DFT results

According to transition-state theory on rev-vdW-DF2//r²SCAN+rVV10, the reaction O-Sb(OEt)2* + H2O → O-Sb(OH)(OEt)* + EtOH (co-reactant's ligand exchange; following O-H* + Sb(OEt)3 → O-Sb(OEt)2* + EtOH; the grafted Sb is bonded to one O of the surface) on OH-terminated α-cristobalite SiO2(101), 4.9 single SiOH/nm² (1.63 nm² cell) (remark: r2SCAN+rVV10 missed its lab check on barriers; the products lie above the transition state) has a common logarithm of the rate constant in s⁻¹ for the adsorbed reactant to cross the barrier at 300 °C of 5.7 and a common logarithm of the rate constant in s⁻¹ for the adsorbed reactant to cross the barrier at 400 °C of 6.7.

At the transition-state theory on rev-vdW-DF2//r²SCAN+rVV10 level, the ligand transfer Cl* + Hacac → acac* + HCl, which hands acac to a top Ga atom (originally bonded to 3 N and 2 Cl) on GaN(0001) with 0.75 ML Cl (relative to top-layer Ga) (1.05 nm² cell) (remark: r2SCAN+rVV10 missed its lab check on barriers; a higher saddle may lie on the way; other bonds change too; the polar slab has an unscreened field) shows a lg(k/s⁻¹) at 150 °C, reactant already adsorbed of -1.8, a lg(k/s⁻¹) at 250 °C, reactant already adsorbed of 0.8 and a lg(k/s⁻¹) at 350 °C, reactant already adsorbed of 2.6.

At the transition-state theory on rev-vdW-DF2//r²SCAN+rVV10 level, the reaction GeH3* → GeH* + H2(g) (elimination from an adsorbed fragment; the group's H leaves with one of its own H atoms) at two bonded surface atoms (Ge-GeH3 and Ge-H) on otherwise H-passivated Ge(110) surface (1.36 nm² cell) (remark: not checked against measurements; a higher saddle may lie on the way; a lower path may exist; the surface rearranged as it relaxed) shows a log10 of the rate constant in s⁻¹ at 300 °C of 0.5, a log10 of the rate constant in s⁻¹ at 400 °C of 2.4 and a log10 of the rate constant in s⁻¹ at 500 °C of 3.9.

According to transition-state theory on r²SCAN+rVV10, the ligand transfer F* + AlCl2(CH3) → Cl* + AlFCl(CH3), which hands Cl to a top Al atom (originally bonded to 2 O and 2 F) on fluorinated α-Al2O3(0001), θ(F) = 10.2 nm⁻² (1.37 nm² cell) (remark: this method missed its lab check on barriers; a higher saddle may lie on the way; a lower path may exist; the products lie above the transition state; the starting site has a lower form) has a lg(k/s⁻¹) at 150 °C, reactant already adsorbed of 4.9, a lg(k/s⁻¹) at 250 °C, reactant already adsorbed of 6.4 and a lg(k/s⁻¹) at 350 °C, reactant already adsorbed of 7.4.